* ordered In0.5Ga0.5P in P3m1: PBE E_form -0.3 eV per atom
* wurtzite GaSb in P63mc, starting prototype: wurtzite: PBEsol atomic volume 29 Å³ per atom